| Formula | Symmetry | Case | observed | Functional | Result |
|---|---|---|---|---|---|
| Ca2LaYGa4Si4 | C2/m | - | - | HSE06 hybrid DFT | theoretical VBM–CBM gap 0.00 eV |
| Na2H16SO12 | P-1 | +0.75% biaxial strain parallel to (001) | - | vdW-DF-C09 | CBM effective mass 0.53 m_0 |
| alpha-elemental bismuth | - | - | smallest direct gap 0.01 eV (0 K, L-point gap of a semimetal, indirect band overlap) | MGGAC | theoretical VBM–CBM gap 0.00 eV |
| Y2SeO6 | I-42m | -2% biaxial strain parallel to (110) | - | r2SCAN meta-GGA | strain-induced change in total energy 9.684 meV atom⁻¹; average in-plane normal stress (+ tensile, − compressive) -5.561 GPa |